Calculated properties

amorphous InGaZnO4 (cooled at 270 K/ps), O atom (bonded to 1 In, 2 Ga and 1 Zn at 1.88 to 2.08 Å), defect-free, quenched sample 4
functional: r²SCAN
remark: such values missed their lab check; a learned potential made the glass
¹⁷O C_Q: 1.98 MHz
asymmetry ηQ of the quadrupole coupling tensor: 0.17